With DFT-PBEsol, we obtain for TcCoSr₂O₆ (I4/m) (remark: not the ground state) an elastic stiffness coefficient c44 of -200.9 GPa and a largest on-site spin moment of 2.486 μ_B.

With PET-OMAD-S (machine-learned potential), we obtain for InAl2BAs4 (R3m) an elastic stiffness coefficient c44 of 30.19 GPa, a Voigt-Reuss-Hill Poisson ratio ν_VRH of 0.291, an empirical Vickers hardness estimate of 5.123 GPa, a longitudinal acoustic velocity (polycrystalline average) of 5.025 km/s, a polycrystalline transverse sound velocity of 2.728 km/s and a Debye temperature ΘD from the average sound velocity of 324.3 K.

Calculations on ordered CdS₀.₅Se₀.₅ (I4̄2d) with Stillinger-Weber (force field) yield an elastic stiffness coefficient c44 of 40.77 GPa, a Voigt-Reuss-Hill Poisson ratio ν_VRH of 0.240, a longitudinal acoustic velocity (polycrystalline average) of 4.448 km/s, a polycrystalline transverse sound velocity of 2.603 km/s and a Debye temperature ΘD from the average sound velocity of 289.2 K.

With MEAM (force field), we obtain for NiMn₃ (I4/mmm) an elastic stiffness coefficient c44 of 61.10 GPa, a Voigt-Reuss-Hill Poisson ratio ν_VRH of 0.352, a longitudinal acoustic velocity (polycrystalline average) of 5.213 km/s, a polycrystalline transverse sound velocity of 2.489 km/s and a Debye temperature ΘD from the average sound velocity of 362.8 K.

Calculations on RhSc₅Mg₄ (P4/mmm) with PET-OMAD-S (machine-learned potential) yield an elastic stiffness coefficient c44 of 49.57 GPa, a Voigt-Reuss-Hill Poisson ratio ν_VRH of 0.296, a longitudinal acoustic velocity (polycrystalline average) of 5.185 km/s, a polycrystalline transverse sound velocity of 2.792 km/s and a Debye temperature ΘD from the average sound velocity of 335.1 K.

With MACE-MPA-0 (machine-learned potential), we obtain for CuAuNi₂ (P4mm) an elastic stiffness coefficient c44 of 80.84 GPa, a Voigt-Reuss-Hill Poisson ratio ν_VRH of 0.348, a longitudinal acoustic velocity (polycrystalline average) of 4.389 km/s, a polycrystalline transverse sound velocity of 2.118 km/s and a Debye temperature ΘD from the average sound velocity of 300.6 K.

Calculations on Pt₃SnS₈ (P3̄m1) with PET-MAD-S 1.6+D3(BJ) (machine-learned potential) yield an elastic stiffness coefficient c44 of 19.98 GPa, a highest phonon frequency at q = 0 for the cell used in the calculation of 344.8 cm-1, a ΔE_mix vs. P3̄m1 SnS₂ and P3̄m1 PtS₂ of -1.008 meV atom⁻¹ and a Voigt-Reuss-Hill Poisson ratio ν_VRH of 0.230.

With SevenNet-l3i5 (machine-learned potential), we obtain for NiCo₃ (R3̄m) an elastic stiffness coefficient c44 of 76.92 GPa, a Voigt-Reuss-Hill Poisson ratio ν_VRH of 0.282, a longitudinal acoustic velocity (polycrystalline average) of 5.565 km/s, a polycrystalline transverse sound velocity of 3.064 km/s and a Debye temperature ΘD from the average sound velocity of 459.1 K.

With PET-MAD-S 1.6 (machine-learned potential), we obtain for In₃AuCa₃Si₂ (P6̄2m) an elastic stiffness coefficient c44 of 42.91 GPa, a highest phonon frequency at q = 0 for the cell used in the calculation of 256.9 cm-1, a Voigt-Reuss-Hill Poisson ratio ν_VRH of 0.224, a longitudinal acoustic velocity (polycrystalline average) of 4.358 km/s, a polycrystalline transverse sound velocity of 2.600 km/s and a Debye temperature ΘD from the average sound velocity of 301.0 K.

Calculations on Cu₃Ir (P4/nmm) with PET-OMat-S (machine-learned potential) yield an elastic stiffness coefficient c44 of 102.7 GPa, a Voigt-Reuss-Hill Poisson ratio ν_VRH of 0.313, a longitudinal acoustic velocity (polycrystalline average) of 4.629 km/s, a polycrystalline transverse sound velocity of 2.414 km/s and a Debye temperature ΘD from the average sound velocity of 345.3 K.

Calculations on Bi₂S₂Te (R3̄m) with MACE-MPA-0+D3(BJ) (machine-learned potential) yield an elastic stiffness coefficient c44 of 14.89 GPa and a Voigt-Reuss-Hill Poisson ratio ν_VRH of 0.258.

With DFT-PBEsol, we obtain for WSnZnO₆ (P3̄1c) an elastic stiffness coefficient c44 of 96.97 GPa, a Voigt-Reuss-Hill Poisson ratio ν_VRH of 0.313, a longitudinal acoustic velocity (polycrystalline average) of 6.269 km/s, a polycrystalline transverse sound velocity of 3.273 km/s and a Debye temperature ΘD from the average sound velocity of 486.7 K.